RhPtO4 in Pmmm, +1.2% biaxial strain in the (001) plane by PBEsol -> density of states within about 0.4 eV of the Fermi level 0.612 states/eV per atom